Simulation summary

According to PET-OMat-S (machine-learned potential), Hf5Ge3 (space group P63/mcm) (-1.5% biaxial strain in the (10-10) plane, other dimensions held) has an energy difference ΔE with respect to the unstrained lattice of 8.007 meV per atom and an average of the two in-plane principal stresses (tension taken as positive) of -4.596 GPa. According to PBE, the Fe-Co-Ni compound Fe3Co2Ni (space group Cmmm) (+1.5% (010) biaxial strain, out-of-plane dimension fixed) has a DOS near EF (about ±0.2 eV) of 1.010 states/eV per atom, a degree of spin polarisation around EF of -71.85 %, a maximum site-projected spin moment of 2.788 μ_B, an energy difference ΔE with respect to the unstrained lattice of 6.169 meV per atom and an average of the two in-plane principal stresses (tension taken as positive) of 5.870 GPa. According to PET-MAD-S 1.6 (machine-learned potential), the aluminum scandium nitride Al2ScN3 (space group P3m1) (uniaxial strain ε = +1.5% along [1-100]) has an energy difference ΔE with respect to the unstrained lattice of 1.834 meV per atom and a stress along the uniaxial loading direction (positive for tension) of 3.413 GPa. According to MACE-MPA-0+D3(BJ) (machine-learned potential), the tin zinc oxide SnZnO2 (space group Pm) has a volume per atom of 14 Å3/atom.